Simulation summary

| compound | symmetry | theory | result | expt. |
|---|---|---|---|---|
| tetragonal ClF₅ (chlorine pentafluoride) | No. 79 | HSE06 | theoretical E_g 5.20 eV | - |
| orthorhombic BiMg₂O₂(PO₄) | No. 63 | r²SCAN+rVV10 | bulk modulus B_0 102 GPa | - |
| kappa-Hf₉Mo₄B | - | r2SCAN | formation energy -0.19 eV/atom | - |
| tetragonal CuInSnSe₄ | No. 82 | r²SCAN+rVV10 | density 5.58 g/cm^3; energy relative to the most stable decomposition products 12 meV atom⁻¹; atomisation energy per atom 3.49 eV/atom | CuInSnSe4 (tetragonal): density = 5.58 g/cm³ (calculated from X-ray cell) |
| CuFeF4 | C2/m | r²SCAN+U | total magnetic moment per atom 0.00 μ_B/atom | - |
| tetragonal SrCaFe₂O₅ | No. 123 | r2SCAN | density 4.85 g/cm^3; energy relative to the most stable decomposition products 2 meV atom⁻¹; atomisation energy per atom 5.45 eV/atom | - |
| trigonal Zr₂TiI₆ | No. 164 | r²SCAN+rVV10 | average volume per atom 31.2 A^3/atom | - |
| Ca2ScRuO6 | P21/c | r2SCAN | maximum altermagnetic spin splitting 0.09 eV; average AM spin splitting 0.021 eV; energy by which the lowest altermagnetic ordering is favored over its best non-AM competitor 1.0 meV per magnetic atom | - |
| elpasolite Cs₂NaBiF₆ | No. 225 | r2SCAN | high-frequency dielectric constant ε_∞ (r2SCAN) 2.40 | - |
| hexagonal LiCaSb | No. 194 | r²SCAN with spin-orbit coupling | r²SCAN spin-splitting energy ΔE at the VBM 0.000 meV; Rashba spin-orbit coupling strength at the top of the valence band in r2SCAN 0.00 eV Å; CB-edge spin splitting Δ_c from r2SCAN 0.000 meV; r²SCAN conduction-band-edge Rashba constant 0.00 eV Å; valley splitting Δ_v of the valence band edge at the r²SCAN level 0.000 meV | - |
| triclinic Cu₃W₂Cl₉ | No. 1 | r²SCAN+rVV10 | theoretical E_g 1.65 eV | - |
| orthorhombic Ca₂CuO₃ (dicalcium cuprate) | No. 71 | r2SCAN | density 4.28 g/cm^3; atomisation energy per atom 5.18 eV/atom | density = 4.21 g/cm³ (single crystal, X-ray density) |